Relaxed structures from a DFT study of the etch step (*O)2SiF2 + HF(g) + NH3(g) → (*O)SiF3 + *OH + NH3(g) (HF breaking the Si-O back bond, with NH3 as the proton's relay; once the site has reacted with 1 HF) on α-cristobalite SiO2(101) with 4.9 NH2 per nm²

They can include metastable forms, forms that only their symmetry keeps from distorting, and reference structures, such as a clean host or a free molecule. Many lattices were held, and may come from another functional. Learned potentials proposed many of the starting structures, and made any amorphous part.

A slab (3 F, 24 H, 7 N, 56 O and 32 Si atoms), relaxed in r2SCAN+rVV10 with the first 40 atoms held:
122
Lattice="12.8567 0 0 -2.0524 12.6918 0 0 0 25" pbc="T T F"
H 7.08 2.814 6
H 3.353 5.987 6
H -0.375 9.16 6
H 8.755 12.333 6
H 1.73 0.184 6.474
H 10.859 3.357 6.474
H 7.132 6.53 6.474
H 3.405 9.703 6.474
O 5.86 1.102 7.332
O 2.133 4.275 7.332
O 11.262 7.448 7.332
O 7.535 10.621 7.332
Si 6.589 2.542 7.355
Si 2.862 5.715 7.355
Si -0.866 8.888 7.355
Si 8.264 12.061 7.355
Si 2.254 0.295 7.843
O 9.267 0.518 7.774
Si 11.383 3.467 7.843
O 5.539 3.691 7.774
Si 7.656 6.64 7.843
O 1.812 6.864 7.774
Si 3.929 9.813 7.843
O 10.941 10.037 7.774
O 0 2.816 7.898
O 9.129 5.989 7.898
O 5.402 9.162 7.898
O 1.675 12.335 7.898
Si 5.232 0.017 8.345
O 2.383 1.84 8.29
Si 1.505 3.19 8.345
O 11.512 5.013 8.29
Si 10.634 6.363 8.345
O 7.785 8.186 8.29
Si 6.907 9.536 8.345
O 4.058 11.358 8.29
O 7.806 2.577 8.414
O 4.078 5.75 8.414
O 0.351 8.923 8.414
O 9.481 12.096 8.414
Si 9.105 1.723 8.843
Si 10.781 11.24 8.848
O 10.409 2.674 8.869
Si 5.376 4.891 8.853
O 6.681 5.845 8.867
Si 1.648 8.065 8.855
O 2.957 9.023 8.872
O -0.768 12.19 8.866
O 5.242 0.654 9.839
O 1.521 3.84 9.816
O 10.679 6.981 9.83
O 6.946 10.147 9.837
O 8.887 1.132 10.33
O 5.167 4.307 10.343
O 10.584 10.667 10.343
O 1.456 7.504 10.357
O 0.257 2.034 11.236
Si 0.969 3.486 11.29
O 9.426 5.22 11.333
Si 10.16 6.662 11.321
O 5.834 8.249 11.289
Si 6.51 9.713 11.325
Si 4.812 0.36 11.37
O 2.327 11.486 11.426
H 4.551 10.866 11.497
O -0.094 4.611 11.748
O 9.107 7.806 11.747
O -0.059 10.298 11.746
O 10.989 0.622 11.841
Si 9.518 1.262 11.808
Si 5.773 4.345 11.844
O 3.588 6.983 11.843
Si 2.09 7.581 11.846
Si -1.593 10.803 11.807
O 3.608 1.311 11.873
O 7.28 3.773 11.853
O 5.425 10.795 11.905
O 6.111 0.607 12.301
Si 12.489 1.006 12.342
O 2.226 3.537 12.299
O 11.402 6.725 12.35
O 7.739 9.887 12.343
O -1.549 12.332 12.328
O 9.597 2.769 12.352
Si 8.768 4.168 12.38
O 5.843 5.851 12.433
Si 5.096 7.277 12.369
O 2.194 9.104 12.389
Si 1.408 10.522 12.394
H 6.237 12.169 12.414
O 8.53 0.364 12.796
Si 3.432 2.611 12.849
O 4.83 3.443 12.796
Si -0.198 5.819 12.832
O 1.161 6.706 12.837
Si 9.025 9.012 12.833
O 10.383 9.896 12.819
Si 6.779 0.703 13.773
N 12.505 1.62 13.919
N 8.916 4.831 13.937
N 5.25 8.015 13.898
H 4.97 8.984 13.989
N 1.256 11.123 13.97
H 12.152 2.555 14.087
H 8.757 5.825 14.069
H 0.667 11.939 14.093
F 7.506 2.033 14.258
H 0.522 1.497 14.417
N 2.945 2.159 14.414
N -0.443 5.202 14.398
N 8.772 8.399 14.396
H 2.085 11.226 14.54
F 5.111 12.029 14.498
F 5.422 0.935 14.648
H 11.444 5.032 14.647
H 8.531 4.303 14.709
H 4.944 7.493 14.708
H 7.806 8.32 14.691
H 2.386 2.853 14.893
H 3.646 1.773 15.03
H 9.358 8.723 15.15
H 0.043 5.645 15.163
